r2SCAN+U gives LiAc2MoO6 (P21/c) an effective mass of electrons of 3.50 m₀. r2SCAN+rVV10 predicts that tetragonal Rb<sub>5</sub>AuO<sub>2</sub>Te (P4/mmm, no. 123) has an effective mass of electrons of 1.00 m₀. r²SCAN gives Tm6WO12 (R-3) an effective mass of electrons of 7.00 m₀. r2SCAN+rVV10 predicts that C6H10Cl2N2 (C2/c) has an effective mass of electrons of 6.30 m₀. r²SCAN gives CaSi2B2O8 (Pnma) an effective mass of electrons of 0.55 m₀. r2SCAN+rVV10 predicts that monoclinic C<sub>5</sub>H<sub>2</sub>Cl<sub>3</sub>N (P2<sub>1</sub>/c, no. 14) has an effective mass of electrons of 3.10 m₀. r²SCAN gives triclinic Er<sub>2</sub>CuGe<sub>4</sub>O<sub>12</sub> (P-1, no. 2) an effective mass of electrons of 8.60 m₀. r2SCAN+U gives monoclinic Cr<sub>2</sub>Te<sub>4</sub>O<sub>11</sub> (P2<sub>1</sub>/c, no. 14) an effective mass of electrons of 7.20 m₀. r2SCAN+rVV10 gives CaYbInSe4 (Pnma) an effective mass of electrons of 9.80 m₀. r²SCAN gives monoclinic NaScV<sub>2</sub>O<sub>7</sub> (C2, no. 5) an effective mass of electrons of 3.10 m₀. r2SCAN+U+rVV10 predicts that triclinic ordered Rb<sub>0.5</sub>K<sub>0.5</sub>CoBr<sub>4</sub> (P1, no. 1) has an effective mass of electrons of 28.00 m₀. r2SCAN+rVV10 predicts that tetragonal TlAcOBr<sub>2</sub> (P4/nmm, no. 129) has an effective mass of electrons of 0.40 m₀. r²SCAN predicts that trigonal Np<sub>2</sub>ONS (P3m1, no. 156) has an effective mass of electrons of 12.00 m₀. r2SCAN+U+rVV10 predicts that monoclinic Ca<sub>2</sub>PbVCl<sub>8</sub> (P2/m, no. 10) has an effective mass of electrons of 3.80 m₀. r2SCAN+rVV10 gives triclinic Sc(NH<sub>3</sub>)<sub>2</sub>Br<sub>3</sub> (P-1, no. 2) an effective mass of electrons of 4.50 m₀. r2SCAN+rVV10 gives tetragonal ordered CsMg<sub>0.5</sub>Cd<sub>0.5</sub>P (P-4m2, no. 115) an effective mass of electrons of 0.36 m₀.